Simulation summary

compound, space group, system, functional, remark, result
CdAl2SeTe3, P1, -, r²SCAN, -, electron band mass 0.21 m_e
chalcopyrite AgGaTe2, -, under biaxial strain of +3% in the (110) plane, HSE06, without LO-TO splitting, ω_max(Γ) 196 1/cm